GdBiO<sub>4</sub> in P2<sub>1</sub>/c, (001) slab, O termination above GdO, from the bulk band edges by r²SCAN -> conduction band minimum below the vacuum level 5.21 eV